Simulation summary

r²SCAN gives TiIrCuAl (F-43m) a density ρ of 9.863 g cm⁻³, a mean distance to the closest neighbouring atom of 2.624 Å, an a-axis lattice constant of 6.061 Å and an average distance from the Ir site to its 8 nearest neighbors of 2.624 Å. r²SCAN predicts that TaGeSi (C2/m) has an electronic density of states near the Fermi level (within about 0.2 eV) of 0.256 states/eV per atom and a ρ × λ (directional average) of 13.57 10⁻¹⁶ Ω m². PBEsol+D3(BJ) gives Mg8Te7O (P3m1) (remark: doubtful: it includes the strain energy of another functional's geometry) a ΔE_f of -0.9 eV per atom. HSEsol gives inverse Heusler Mn2NiGa (F-43m) (remark: doubtful: the cell is unstable against strain in DFT) an incompressibility of 131 GPa. r²SCAN gives Na2AcLaSe4 (P2/m) a hole effective mass m_h* harmonically averaged over directions of 1.313 m_e. GGA-PBEsol gives CaMg3 (P6_3/mmc) an electronic density of states near the Fermi level (within about 0.2 eV) of 0.565 states/eV per atom. r²SCAN gives InAlSb2 (C222) (in the unit cell of InGaSb2) a calculated VBM–CBM gap of 0.0 eV. r2SCAN+D3(BJ)-ATM predicts that Ba2GaNbO6 (Fm-3m) ((111)-plane biaxial strain: +3%) (remark: without LO-TO splitting) has an ω_max(Γ) of 727 cm⁻¹. optPBE-vdW gives Ti3MoCN3 (R3m) a calculated VBM–CBM gap of 0.0 eV. HSE12 gives Ta4GaSiN2 (P-6m2) (in the unit cell of V4GaSiN2) an electronic density of states near the Fermi level (within about 0.2 eV) of 0.337 states/eV per atom. DFT-LDA gives Pd2AgSn (P4/mmm) (in the unit cell of Au2AgSn) a calculated VBM–CBM gap of 0.0 eV. GGA-PBEsol gives CoRh (Amm2) (in the unit cell of FeCo) a calculated VBM–CBM gap of 0.0 eV. HSE predicts that MgZr2Au3 (P4/mmm) has a calculated VBM–CBM gap of 0.0 eV. rigid-ion Morse (force field) predicts that Ba7CaO8 (P-6m2) (remark: doubtful: the cell and its end members may not have kept one structure) has an enthalpy of mixing ΔH_mix from the P63/mmc end members BaO and CaO of 42.69 meV atom⁻¹. vdW-DF-cx predicts that MnFe2Ge3 (Cmmm) has an electronic density of states near the Fermi level (within about 0.2 eV) of 0.682 states/eV per atom, an electron spin polarization in an energy window around E_F of -48.32 % and a highest spin magnetic moment among all atomic sites of 2.026 μB. r²SCAN predicts that ZrNbSe4 (I-4m2) has a V/N of 24 A^3/atom. HSE predicts that Ca2La4Pb2ON (I4/mmm) has an electronic density of states near the Fermi level (within about 0.2 eV) of 0.528 states/eV per atom. HSE predicts that Zr4RhIn (P4/mmm) (remark: without LO-TO splitting) has an ω_max(Γ) of 233 cm⁻¹. PET-MAD-S 1.6 (machine-learned potential) gives GaAl4P2As3 (Imm2) a ΔE_f of -0.6 eV per atom. HISS predicts that CuAgGa4As2Te4 (C222) has a V/N of 27 A^3/atom. GFN1-xTB (tight binding) gives Ge6SiC (P3m1) ((0001)-plane biaxial strain: +1.5%) a V/N of 22 A^3/atom. DD-PBE0 gives silver tetraiodozincate (Ag2ZnI4) (P-42m) a calculated direct gap E_g,dir of 3.558 eV. rMS-RPBEl predicts that Ga4AlN2As3 (R3m) has a calculated VBM–CBM gap of 0.0 eV. r2SCAN+rVV10 gives CaMnSiCO6 (R3) an electron effective mass m* of 0.65 m_e. HSE gives Ti6O (P-31m) (ε_[11-20] = +1%, uniaxial) (remark: without LO-TO splitting) an ω_max(Γ) of 509 cm⁻¹. PET-OMat-S (machine-learned potential) gives Ba4AsI5 (C2/m) a lowest optical-branch frequency at the BZ center (negative for an imaginary mode) of 17.89 cm⁻¹. GGA-PBEsol predicts that YGaO3 (R3c) has an incompressibility of 146 GPa. CHGNet 0.3.0 (machine-learned potential) gives AlBAs2 (R3m) a V/N of 18 A^3/atom. AM05 gives CsKHgO2 (I4mm) (on the lattice of CsRbHgO2) a calculated direct gap E_g,dir of 1.981 eV. GGA-PBEsol gives TaCr2S6 (C2/m) (remark: doubtful: it includes the strain energy of another functional's geometry) a ΔE_f of -0.9 eV per atom. HSEsol predicts that Ti3Pt4 (I4/mmm) (+1.6% [100] uniaxial strain, lateral dimensions fixed) has a calculated VBM–CBM gap of 0.0 eV. HSE predicts that KAgZn3S2O2 (Cm) has a ΔE_f of -0.9 eV per atom.